Computed values

## interfacial Mg at coincident Cu(111)/3C-SiC($\bar{1}$$\bar{1}$$\bar{1}$) (C-terminated), 1 solute per 0.72 nm², 13:9 surface unit cell match, twist angle 13.9°, SiC strain -1.4% and -1.4%
DFT (r2SCAN) results
remark: not checked against measurements; an idealized interface, with no sites tried inside the SiC
free-surface segregation energy from a substitutional site in bulk Cu (negative if bound) (solute on the Cu fracture surface): -0.59 eV

## grain-boundary Zn in fcc Cu (Σ27 symmetric tilt, (115) plane, [1$\bar{1}$0] axis), one segregated atom for every 1.00 nm² of boundary
DFT (r2SCAN) results
remark: not checked against measurements
free-surface segregation energy from a substitutional site in bulk Cu (negative if bound) (solute at its most stable site on either fracture surface): -0.33 eV

## Re at the coincidence interface of Cu(111) with bcc Ta(110), one solute atom per 0.78 nm², matched at 14:10 surface cells, rotated by 10.2°, Ta strained by 3.1% and -2.7%
DFT (r2SCAN) results
remark: not checked against measurements; an idealized interface, with no sites tried inside the Ta; the conductor would break within itself first
free-surface segregation energy from a substitutional site in bulk Cu (negative if bound) (solute on the Ta fracture surface): -1.03 eV

## Sc at the Cu(111)/α-Al$_2$O$_3$(0001) coincidence interface with Al-terminated α-Al$_2$O$_3$, 1 solute per 0.72 nm², 13:4 surface unit cell match, twist angle 13.9°, Al$_2$O$_3$ strain -4.2% and -4.2%
DFT (r2SCAN) results
remark: not checked against measurements; an idealized interface, with no sites tried inside the Al2O3; the cell's two interfaces act on each other across the thin layer; the fracture surfaces are metastable
free-surface segregation energy from a substitutional site in bulk Cu (negative if bound) (solute on the Cu fracture surface): -0.96 eV

## Ti at the coincidence interface of Cu(111) with W(110), one solute atom per 1.11 nm², matched at 10:8 surface cells, rotated by 5.3°, W strained by -0.3% and -2.3%
DFT (r2SCAN) results
remark: not checked against measurements; an idealized interface, with no sites tried inside the W; the conductor would break within itself first
free-surface segregation energy from a substitutional site in bulk Cu (negative if bound) (solute on the W fracture surface): -0.31 eV